DFT results

near-interface V_Si in a SiO<sub>2</sub>/Si<sub>0.75</sub>Ge<sub>0.25</sub>(110) stack (Si<sub>0.75</sub>Ge<sub>0.25</sub> strained to Si), z = 0.8 Å into Si<sub>0.75</sub>Ge<sub>0.25</sub>, with z = 0 at interface 2, site surrounded by 1 O and 3 Si nearest neighbours by hybrid DFT (HSE06) (remark: one site in one model; includes a wider rearrangement of the stack; not converged with the cell's size; this method missed its lab check) → ε(0/-1) − E<sub>VBM</sub>, Si<sub>0.75</sub>Ge<sub>0.25</sub> 0.90 eV, E<sub>C</sub> − E<sub>t</sub> (0/-1, Si<sub>0.75</sub>Ge<sub>0.25</sub>) -0.01 eV, E(0/-1) − E<sub>V</sub>, with E<sub>V</sub> of amorphous SiO<sub>2</sub> 4.77 eV, E<sub>c</sub> − E(0/-1), amorphous SiO<sub>2</sub> 2.70 eV
a Si vacancy with added H near the interface of pseudomorphic Si0.75Ge0.25 on Si(001), 3.4 Å into the Si from interface 1 by TASK (remark: one site in one model; one charge is only metastable; the same calculation in HSE06 missed its lab check) → ε(+1/0) − E<sub>VBM</sub>, Si<sub>0.75</sub>Ge<sub>0.25</sub> -0.20 eV, ε(-1/-2) − E<sub>VBM</sub>, Si<sub>0.75</sub>Ge<sub>0.25</sub> 0.94 eV
H-decorated Ti_Si near the interface of a HfO<sub>2</sub>/SiO<sub>2</sub> stack on Si<sub>0.75</sub>Ge<sub>0.25</sub>(001) strained to the Si lattice, 3.2 Å below interface 1 on the Si<sub>0.75</sub>Ge<sub>0.25</sub> side, top SiO<sub>2</sub>/Si<sub>0.75</sub>Ge<sub>0.25</sub>(001) interface by TASK (remark: one site in one model; the passivant doesn't stay bonded at the defect; includes a wider rearrangement of the stack; not checked against measurements) → ε(+1/0) − E<sub>VBM</sub>, Si<sub>0.75</sub>Ge<sub>0.25</sub> 0.23 eV, ε(+1/-1) − E<sub>VBM</sub>, Si<sub>0.75</sub>Ge<sub>0.25</sub> 0.19 eV, ε(0/-1) − E<sub>VBM</sub>, Si<sub>0.75</sub>Ge<sub>0.25</sub> 0.16 eV